When a (0001) film of Fe2Al (about 10 Å thick ({111} on the underlying cubic axes), with Co for the outermost Fe) is calculated with DFT-r2SCAN, the average DOS within approximately ±0.2 eV of the Fermi level is 0.557 states/eV per atom, the spin polarisation near the Fermi level is -17.98 % and the highest spin moment of any atom is 2.634 μB.

We ran MS-PBEl on HfTi2Ir2PdZnIn2 (space group Amm2) and found that its formation energy per atom is -0.61 eV per atom.